First-principles data

At the LDA level, the (010) surface of HfZrO4 (Pmmn) (5.4 Å film) shows an EA of 2.76 eV.
According to r2SCAN+rVV10, a free-standing 2D crystal of BiSb5Se2Te7 (Cm) (2 layers) (remark: doubtful) has an EA of 4.60 eV.